spinel CdAl2O4; DFT-PBEsol; lowest optical phonon at the zone centre (negative if imaginary): 136.5 cm⁻¹; mean lattice thermal conductivity at 300 K: 11.43 W/(m K); mean lattice thermal conductivity at 300 K with a single isotope of each element: 11.56 W/(m K)
Al1 C1 Si1 Zr1 (space group P4/mmm); DFT-PBEsol; elastic constant C13: 44.00 GPa; elastic constant C33: 178.7 GPa; elastic constant C44: 1.25 GPa; Poisson's ratio (Hill average): 0.401
alpha-Sc; DFT (LDA); resistivity times mean free path, ρλ (in the basal plane): 13.35 10⁻¹⁶ Ω m²; resistivity times mean free path, ρλ (along c): 5.041 10⁻¹⁶ Ω m²
Al1 Cu1 Ru1 (space group I4mm); DFT-PBEsol (remark: without LO-TO splitting); highest zone-center phonon frequency: 305 cm⁻¹
C1 W1 Zr1 (space group P3m1); DFT-PBEsol; formation energy: -0.39 eV per atom
TaTiC2 (space group P4/mmm); WC; theoretical band gap: 0.00 eV
Al1 Cu1 (space group P-6m2); DFT-PBEsol; formation energy: -0.13 eV per atom [measured: Al1 Cu1 (η2, C2/m): formation enthalpy = -39.9 kJ/mol]
ordered Mg0.5Cd0.5S (space group P-4m2), +3% biaxial strain in the (001) plane, other dimensions held; HSE06@PBE; theoretical band gap: 2.91 eV
C2 Ta3 W1 (space group P3m1); DFT-PBEsol; formation energy: -0.53 eV per atom
antifluorite Na2Te, -2.4% biaxial strain in the (001) plane, other dimensions held; DFT-PBE; hole mass (harmonic mean over directions): 0.639 m_e; energy relative to the unstrained cell: 5.604 meV/atom; mean in-plane stress, positive in tension: -1.191 GPa
L12 YIn3, -1.5% biaxial strain in the (001) plane; DFT (LDA) (remark: doubtful); mean Fermi velocity: 7.065 10⁵ m/s
Ag; PET-OMAD-S (machine-learned potential); shear modulus (Hill average): 40.63 GPa; Young's modulus (Hill average): 108.8 GPa; elastic constant C11: 148.2 GPa; elastic constant C12: 94.60 GPa; elastic constant C44: 53.71 GPa; Poisson's ratio (Hill average): 0.339 [measured: shear modulus = 30 GPa (fcc), Young's modulus = 75.8 GPa (fcc), C11 = 120 GPa (fcc, single crystal, 298 K), C12 = 92 GPa (cubic, single crystal, 298 K, adiabatic), C44 = 46 GPa (single crystal, 300 K), Poisson's ratio = 0.37 (fcc, annealed)]